Calculated properties

With PBEsol ΔSCF on r2SCAN+rVV10 geometries, we obtain for a surface Ga atom (bonded to 4 O; 0.1 Å below the adsorbate-free surface's top heavy atom; one of 2 alike) beside reacted SiHMe3 (split into C3H9Si (on O) and H (on Ga)) on bare (010)-oriented β-Ga2O3 surface (coverage 0.73 per nm²) (remark: its lab check passed, but had no case like this; the surface is metastable, as it has a lower form; its calibration, in a metal, may not carry over; other products may be lower) a Ga 2p3/2 BE (vs. E_vac of the adsorbate-free surface, one-point calibration to experiment) of 1122.99 eV.